Simulation summary

Formula, Symmetry, Functional, Theoretical max. energy gap near E_F [eV], Theoretical E_gap (HOMO-LUMO) [eV]
RbLiCrO4, P63, HSE06, 4.423, 4.423